BiSbSeTe2 in C2/m, C2/m atomic arrangement with 67% mixed pairs by r2SCAN+rVV10 (remark: doubtful: it includes the strain energy of another functional's geometry) -> E_rel (reference: C2/m ordering, 56% unlike pairs) 0.429 meV per atom
BiSbTe3 in C2/m, C2/m atomic arrangement with 67% mixed pairs by MACE-MPA-0+D3(BJ) (machine-learned potential) -> E_rel (reference: C2/m ordering, 56% unlike pairs) 0.229 meV per atom